1. LaYGa2 (space group P4/mmm): hybrid DFT (HSE06) D(E) averaged from about 0.2 eV below to about 0.2 eV above E_F 0.386 states/eV per atom, mean Fermi velocity ⟨v_F⟩ 5.763 10⁵ m/s
2. (010) CoSiZr2 surface (space group Pmc2_1), d_slab = 10.6 Å: r2SCAN+rVV10 D(E) averaged from about 0.2 eV below to about 0.2 eV above E_F 0.975 states/eV per atom
3. BiLaY (space group P4/nmm): DFT (PBEsol) D(E) averaged from about 0.2 eV below to about 0.2 eV above E_F 1.035 states/eV per atom, arithmetic mean of the Voigt and Reuss shear moduli 29.82 GPa, Young's modulus (Voigt–Reuss–Hill average) 76.06 GPa, elastic constant C11 88.12 GPa, elastic constant C12 49.72 GPa, elastic constant C13 28.15 GPa
4. Sc2ZnGa (space group Fm-3m), (110) surface, 11.7 Å film: WC D(E) averaged from about 0.2 eV below to about 0.2 eV above E_F 0.992 states/eV per atom
5. Zr3NbPd2, (110) film, about 10 Å thick ({110} on the underlying cubic axes): MS-B86bl D(E) averaged from about 0.2 eV below to about 0.2 eV above E_F 1.256 states/eV per atom
6. (010) AsBaPt2Sb surface (space group P2_1/m), d_slab = 4.6 Å: WC (remark: doubtful) D(E) averaged from about 0.2 eV below to about 0.2 eV above E_F 0.526 states/eV per atom
7. chromium monoboride (CrB), (100) surface slab, t ≈ 9 Å, outermost Cr atoms replaced with Ta: DFT (PBEsol) D(E) averaged from about 0.2 eV below to about 0.2 eV above E_F 0.692 states/eV per atom
8. TaMoFe4, (10-10) film, about 8 Å thick, with Ru for the outermost Fe: DFT (r2SCAN) (remark: doubtful) D(E) averaged from about 0.2 eV below to about 0.2 eV above E_F 1.073 states/eV per atom, near-E_F spin polarization -4.06 %, highest spin moment of any atom 2.602 Bohr magnetons
9. Ge2IrLa, (001) surface slab, t ≈ 9 Å, outermost Ir atoms replaced with Cu: hybrid DFT (HSE06) D(E) averaged from about 0.2 eV below to about 0.2 eV above E_F 0.369 states/eV per atom
10. Se10Ta4W (space group Cm), 2D sheet, 2L: r2SCAN+SOC D(E) averaged from about 0.2 eV below to about 0.2 eV above E_F 0.402 states/eV per atom
11. Ba2AgSi, (11-20) film, about 9 Å thick (on the ordered crystal's own axes), with Au for the outermost Ag: DFT (PBEsol) D(E) averaged from about 0.2 eV below to about 0.2 eV above E_F 0.760 states/eV per atom
12. CaY4Pt5, (101) film, about 10 Å thick ({510} on the underlying cubic axes), with Pd for the outermost Pt: DFT (r2SCAN) D(E) averaged from about 0.2 eV below to about 0.2 eV above E_F 0.557 states/eV per atom
13. (110) Co3Ga2V surface (space group P4/mmm), d_slab = 11.4 Å: DFT (PBEsol) D(E) averaged from about 0.2 eV below to about 0.2 eV above E_F 0.866 states/eV per atom
14. (11-20) As2PtRb4 surface (space group R-3m), d_slab = 14.5 Å: AM05 D(E) averaged from about 0.2 eV below to about 0.2 eV above E_F 0.961 states/eV per atom
15. TiTa (space group P4/nmm), (001) surface, 12.9 Å film: DFT (LDA) D(E) averaged from about 0.2 eV below to about 0.2 eV above E_F 1.637 states/eV per atom
16. (100) AlCaGaZn2 surface (space group I-4m2), d_slab = 4.1 Å: EV93 D(E) averaged from about 0.2 eV below to about 0.2 eV above E_F 0.682 states/eV per atom